Simulation summary

| compound | case | method | remark | 91Zr isotropic hyperfine interaction at the main spin-bearing atom, charge state -2 [MHz] |
|---|---|---|---|---|
| oxygen vacancy near the a-ZrO$_{2}$/a-SiO$_{2}$ interface | 5.7 Å deep in the a-ZrO$_{2}$ layer measured from interface 2, bonded to 3 Zr | hybrid DFT (HSE06) | one site in one model; this method missed its lab check | 12.0 |